Simulation summary

| Formula | Symmetry | System | Theory | Result |
|---|---|---|---|---|
| Zn2Cd2SSe2Te | Amm2 | - | HSE06+BSE | 50th-percentile optical transition energy 4.517 eV |
| PbAg2GeS3Se | P21 | - | B1WC | calculated Eg 1.85 eV |
| Cu3TaS3Te | R3m | +2% uniaxial strain along [1-100], other dimensions held | r2SCAN | orientationally averaged effective hole mass (harmonic average) 0.650 m₀; strain-induced change in total energy 1.697 meV atom⁻¹; uniaxial stress σ (positive in tension) 1.388 GPa |
| Cs2NaCrI6 | P-3m1 | - | LAK | maximum atom-resolved spin moment 3.195 μ_B |